Calculated properties

Crystal & Symmetry & Theory & Result \\
\hline
C₂₀H₂₂CdN₈O₆ & P-1 & r2SCAN+rVV10 & mean Bader basin volume (Cd) 14.8 Å³; mean Bader basin volume (C) 9.2 Å³; mean Bader basin volume (O) 16.7 Å³; mean Bader basin volume (N) 12.6 Å³; mean Bader basin volume (H) 6.1 Å³ \\
Ba₂LaGaTe₅ & Cmc2₁ & r2SCAN+rVV10 & mean Bader basin volume (Ba) 28.6 Å³; mean Bader basin volume (La) 23.5 Å³; mean Bader basin volume (Ga) 18.5 Å³; mean Bader basin volume (Te) 46.2 Å³ \\
BaTi10O20 & P-1 & r2SCAN+U & mean Bader basin volume (Ba) 26.7 Å³; mean Bader basin volume (Ti) 7.0 Å³; mean Bader basin volume (O) 13.7 Å³ \\
Ca₂Au₇Zn₂ & C2/m & r²SCAN & mean Bader basin volume (Ca) 14.1 Å³; mean Bader basin volume (Au) 24.0 Å³; mean Bader basin volume (Zn) 14.7 Å³ \\
Rb₅PTe & P4/mmm & r2SCAN+rVV10 & mean Bader basin volume (Rb) 32.2 Å³; mean Bader basin volume (P) 55.7 Å³; mean Bader basin volume (Te) 68.0 Å³ \\
Sr₄Bi₆O₁₉ & I23 & r²SCAN & mean Bader basin volume (Sr) 19.0 Å³; mean Bader basin volume (Bi) 12.4 Å³; mean Bader basin volume (O) 16.0 Å³ \\
La3Pd3Ag & C2/m & r²SCAN & mean Bader basin volume (La) 23.7 Å³; mean Bader basin volume (Pd) 26.7 Å³; mean Bader basin volume (Ag) 22.3 Å³ \\
Ca2Pt4AlSi3 & P-4m2 & r²SCAN & mean Bader basin volume (Ca) 12.8 Å³; mean Bader basin volume (Pt) 26.1 Å³; mean Bader basin volume (Al) 6.5 Å³; mean Bader basin volume (Si) 13.1 Å³ \\
Gd₂VZnAs₂O₂ & P-4m2 & r²SCAN & mean Bader basin volume (Gd) 15.9 Å³; mean Bader basin volume (V) 12.6 Å³; mean Bader basin volume (Zn) 14.4 Å³; mean Bader basin volume (As) 28.2 Å³; mean Bader basin volume (O) 12.8 Å³ \\
GdCu₂Si₂ & I4/mmm & r²SCAN & mean Bader basin volume (Gd) 16.7 Å³; mean Bader basin volume (Cu) 13.9 Å³; mean Bader basin volume (Si) 17.2 Å³ \\
Mn₃CoAs₂ & P-4m2 & r²SCAN & mean Bader basin volume (Mn) 11.8 Å³; mean Bader basin volume (Co) 12.1 Å³; mean Bader basin volume (As) 20.9 Å³ \\
Nb6Mo5Pd & Immm & r²SCAN & mean Bader basin volume (Nb) 14.9 Å³; mean Bader basin volume (Mo) 18.2 Å³; mean Bader basin volume (Pd) 19.4 Å³ \\
Ti3IrO & I4/mcm & r²SCAN & mean Bader basin volume (Ti) 9.8 Å³; mean Bader basin volume (Ir) 28.2 Å³; mean Bader basin volume (O) 9.4 Å³ \\
Mg₃Ir₂PdIn₃ & P-62m & r²SCAN & mean Bader basin volume (Mg) 5.9 Å³; mean Bader basin volume (Ir) 29.7 Å³; mean Bader basin volume (Pd) 22.4 Å³; mean Bader basin volume (In) 20.8 Å³ \\
Cu4AgBi & F-43m & r²SCAN & mean Bader basin volume (Cu) 12.8 Å³; mean Bader basin volume (Ag) 17.3 Å³; mean Bader basin volume (Bi) 21.7 Å³ \\
Sr₃PtI₃ & P2₁/m & r2SCAN+rVV10 & mean Bader basin volume (Sr) 20.4 Å³; mean Bader basin volume (Pt) 44.2 Å³; mean Bader basin volume (I) 53.5 Å³ \\
SrBi₃Fe₃TiO₁₂ & R3 & r2SCAN+U & mean Bader basin volume (Sr) 15.8 Å³; mean Bader basin volume (Bi) 17.6 Å³; mean Bader basin volume (Fe) 7.6 Å³; mean Bader basin volume (Ti) 7.0 Å³; mean Bader basin volume (O) 12.5 Å³ \\
Ti6PdBi2 & P-62m & r²SCAN & mean Bader basin volume (Ti) 13.6 Å³; mean Bader basin volume (Pd) 26.4 Å³; mean Bader basin volume (Bi) 31.5 Å³ \\
V₃FeGa₂ & Cmmm & r²SCAN & mean Bader basin volume (V) 11.8 Å³; mean Bader basin volume (Fe) 14.6 Å³; mean Bader basin volume (Ga) 16.1 Å³ \\
CaLa₃Ir & C2 & r²SCAN & mean Bader basin volume (Ca) 19.3 Å³; mean Bader basin volume (La) 38.9 Å³; mean Bader basin volume (Ir) 38.8 Å³ \\
TiNb₁₄In & P4/mmm & r²SCAN & mean Bader basin volume (Ti) 12.0 Å³; mean Bader basin volume (Nb) 18.4 Å³; mean Bader basin volume (In) 21.7 Å³ \\
AgIn₂Se₄ & P-42m & r2SCAN+rVV10 & mean Bader basin volume (Ag) 23.1 Å³; mean Bader basin volume (In) 20.6 Å³; mean Bader basin volume (Se) 32.8 Å³ \\
NaMg₂CoH₈ & P-3m1 & r²SCAN & mean Bader basin volume (Na) 11.0 Å³; mean Bader basin volume (Mg) 5.7 Å³; mean Bader basin volume (Co) 11.4 Å³; mean Bader basin volume (H) 10.7 Å³ \\
C₂₆H₃₀Cl₂F₂N₄O₂Pd & P-1 & r2SCAN+rVV10 & mean Bader basin volume (F) 16.0 Å³ \\